DFT results

Ti3N2O3 (Cmc21, No. 36) / PBEsol / calculated direct gap E_g,dir 1.821 eV
LiNbO3-type MgSiO3, -2.4% strain along the [1-100] axis, no transverse cell relaxation / PBE+D3(BJ) / calculated direct gap E_g,dir 5.552 eV [expt.: unstrained MgSiO3 (enstatite, Pbca): band gap 8.8 eV (300 K, normal-incidence specular reflectance)]
Pd3Cs2Se4 (Fddd, No. 70), fixed Rb2Pd3Se4 cell / PBEsol / calculated direct gap E_g,dir 1.155 eV
β-Ge3N4 (P63/m) / PBE0@PBE / calculated direct gap E_g,dir 4.595 eV